Calculated properties

- acetylacetone (enol) adsorbed on a free monolayer of MoSe2, molecularly adsorbed at 0.66 per nm²: r2SCAN+rVV10 substrate deformation energy E_def,sub 0.00 eV, E(adsorbate in adsorbed geometry) − E(relaxed free adsorbate) 0.00 eV, interaction term of the adsorption energy, with adsorbate and surface in their deformed geometries -0.53 eV, ΔEc,nl on adsorption (nonlocal dispersion term) -0.37 eV
- O₃ adsorbed on Pt(111)-(2×2)-O with 0.25 ML O in fcc hollows, molecularly adsorbed at 0.94 per nm²: r2SCAN+rVV10 (remark: at best metastable, as a reacted form is lower in r2SCAN+rVV10; a bond of the surface opens) substrate deformation energy E_def,sub 0.42 eV, E(adsorbate in adsorbed geometry) − E(relaxed free adsorbate) 0.74 eV, interaction term of the adsorption energy, with adsorbate and surface in their deformed geometries -2.85 eV, ΔEc,nl on adsorption (nonlocal dispersion term) -0.31 eV, change in vibrational zero-point energy (ZPE) due to adsorption 0.03 eV, highest harmonic wavenumber of the adsorbate 862 cm⁻¹
- B₂H₆ adsorbed on GaN(0001) with NH₂ on 3/4 of the top Ga atoms and NH₃ on the remaining 1/4, molecularly adsorbed at 0.95 per nm²: r2SCAN+rVV10 (remark: the slab has an unscreened polarization field) substrate deformation energy E_def,sub 0.01 eV, E(adsorbate in adsorbed geometry) − E(relaxed free adsorbate) 0.00 eV, interaction term of the adsorption energy, with adsorbate and surface in their deformed geometries -0.28 eV, ΔEc,nl on adsorption (nonlocal dispersion term) -0.16 eV
- C₂H₄ precursor or reactant on an unpassivated β-Ga₂O₃(010) surface, molecularly adsorbed at 0.73 per nm²: r2SCAN+rVV10 (remark: the surface is metastable, as it has a lower form; a bond of the surface opens) substrate deformation energy E_def,sub 2.06 eV, E(adsorbate in adsorbed geometry) − E(relaxed free adsorbate) 3.97 eV, interaction term of the adsorption energy, with adsorbate and surface in their deformed geometries -7.96 eV, ΔEc,nl on adsorption (nonlocal dispersion term) -0.15 eV, change in vibrational zero-point energy (ZPE) due to adsorption 0.15 eV, highest harmonic wavenumber of the adsorbate 3123 cm⁻¹